First-principles data

Compound & System & Theory & Remark & net magnetic moment of the simulation cell (spin only) [μ_B] \\
\hline
cubic Laves phase Ir₂U & lanthanum substitutional on uranium, 1 in 8 & HISS & doubtful & 17.02 \\